- Sn<sub>2</sub>Ge<sub>5</sub>Se<sub>7</sub> (R-3m), (0001)-plane biaxial strain: +3%, cell clamped out of plane: r²SCAN E<sub>strain</sub> 16.16 meV/atom, average in-plane normal stress (+ tensile, − compressive) 3.601 GPa
- BC2V6 (R-3), -0.5% biaxial strain in the (0001) plane: PBEsol calculated band gap 0.0 eV